Computed values

r2SCAN predicts that Li2YScO4 (P2/c) has a density of 3.87 g/cm³, an energy above the convex hull of competing phases of 33 meV/atom and a crystal binding energy relative to isolated atoms of 6.01 eV per atom.